DFT results

Compound & Symmetry & Case & Method & Remark & Result & lab value \\
\hline
MgCd$_4$Zn$_2$Te$_7$ & Imm2 & Mg$_\text{Zn}^{0}$ (site 1 of 2), 28-atom cell, from the pure elements & MACE-MPA-0 (machine-learned potential) & - & defect formation energy -0.8 eV & - \\
Sc$_4$CuAg$_3$O$_8$ & Imm2 & - & DFT-r2SCAN & - & harmonic average of the effective mass of holes over crystal directions 1.717 m0; ScCuO$_2$–ScAgO$_2$ mixing energy (P63/mmc endmembers as reference) 7.235 meV per atom & - \\
TaTi$_3$Mo$_2$Pt$_2$ & I4mm & - & EAM (force field) & - & volume per atom 17 Å³/atom & - \\
AgGa$_2$S$_3$I & P1 & Vac$_\text{I}^{0}$, 35-atom cell & DFT-PBEsol & - & total spin moment per cell 1 Bohr magnetons; largest local spin magnetic moment μ$_{spin}$ 0.158 Bohr magnetons & - \\
MgCuP (10-10) surface & P-62m & 16.3 Å film & DFT-HSE06 & doubtful & calculated E$_g$ (direct) 0.387 eV & - \\
HfZr3Bi4 & Pmmn & - & rVV10 & - & average DOS within approximately ±0.4 eV of the Fermi level 0.605 states/eV per atom & - \\
Au$_7$Ag$_2$ & P-31m & Cd$_\text{Au}$ (next to 6 Ag and 6 Au), 1 in 21 & DFT-PBEsol & doubtful & substitution energy -0.2 eV & - \\
TiPdIn (10-10) surface & P-62m & 4.4 Å film & PBEsol+DMFT & - & largest lasting magnetic moment of any d shell in the paramagnetic regime 0.557 Bohr magnetons; max. instantaneous d moment 1.741 Bohr magnetons; quasiparticle mass enhancement 1.424 & - \\
Cr$_2$Pt$_6$B & Fm-3m & - & DFT-PBEsol & - & heat of formation -0.2 eV/atom & - \\
Li2TaBiO6 & R3 & Hf substituting for Ta, 1 in 7 & DFT-PBEsol & doubtful: the moment doesn't fit the electron count, so bands are partly filled on this k-mesh & calculated largest gap near E$_F$ 1.688 eV; calculated energy of the lowest unoccupied state relative to the highest occupied state 0.000 eV & - \\
A15 Cr$_3$Si & - & Cd$_\text{Cr}$, 1 in 24 & rMS-RPBEl & - & average DOS within approximately ±0.4 eV of the Fermi level 0.729 states/eV per atom & - \\
LaTlSeTe & R3m & - & M06-HF & - & calculated largest gap near E$_F$ 6.388 eV; calculated energy of the lowest unoccupied state relative to the highest occupied state 6.388 eV & - \\
W3Rh5 & Amm2 & neutral Rh vacancy (site 2 of 3), 32-atom cell, W-rich & DFT-r2SCAN & - & defect formation energy 2.6 eV & - \\
Y$_4$Sb$_3$S & Cmmm & Y$_\text{i}^{0}$, 32-atom cell, from the pure elements & optB88-vdW & doubtful: it includes the strain energy of another functional's geometry & defect formation energy 3.2 eV & - \\
ZrPd$_2$In (110) surface & P4/mmm & 9.6 Å film & vdW-DF3-opt2 & - & average DOS within approximately ±0.2 eV of the Fermi level 0.683 states/eV per atom & - \\
Rb$_2$YScSe$_4$ & P2/m & - & sX-LDA & - & calculated largest gap near E$_F$ 2.223 eV; calculated energy of the lowest unoccupied state relative to the highest occupied state 2.223 eV & - \\
Y$_6$In$_5$Ga & Cmmm & - & HSEsol & - & average DOS within approximately ±0.4 eV of the Fermi level 0.446 states/eV per atom & - \\
In$_3$BiTe$_4$ & I4/mmm & - & PET-MAD-S 1.6 (machine-learned potential) & - & single-crystal elastic constant C44 9.35 GPa; Poisson's ratio (Voigt–Reuss–Hill average) 0.325; longitudinal sound velocity v$_l$ (polycrystalline) 2.898 km s⁻¹; S-wave velocity of the polycrystalline material 1.476 km s⁻¹; Debye temperature Θ$_D$ from the average sound velocity 155.6 K & - \\
Pb$_3$SnSe$_3$Te (110) surface & P4mm & 15.7 Å film & DFT-r2SCAN & - & surface energy σ 0.2 J/m^2 & - \\
RuSn$_4$ & Ccce & - & DFT-PBEsol & - & unit cell dimension a 6.234 Å; b-axis length 11.79 Å; c lattice constant 6.183 Å; density 8.418 g cm⁻³; ⟨d$_{NN}$⟩ 2.725 Å; minimum interatomic distance 2.725 Å & - \\
IrIn3 & P42/mnm & - & DFT-PBEsol & - & average DOS within approximately ±0.4 eV of the Fermi level 0.311 states/eV per atom & - \\
PbFAt & P4/nmm & - & r2SCAN+rVV10 & - & harmonic average of the effective mass of holes over crystal directions 0.700 m0 & - \\
α-NiMoO$_4$ & C2/m & Ti$_\text{Mo}$ (site 1 of 2), 1 in 4 & HSEsol & - & calculated largest gap near E$_F$ 1.889 eV; calculated energy of the lowest unoccupied state relative to the highest occupied state 1.889 eV; total spin moment per cell 6 Bohr magnetons; largest local spin magnetic moment μ$_{spin}$ 1.718 Bohr magnetons & undoped NiMoO4 (C2/m): optical gap 2.81 eV (powder, UV-Vis diffuse reflectance) \\
monoclinic ZnWO$_4$ & - & Hf$_\text{W}$, 1 in 4 & DFT-PBEsol & - & calculated largest gap near E$_F$ 3.005 eV; calculated energy of the lowest unoccupied state relative to the highest occupied state 0.000 eV & - \\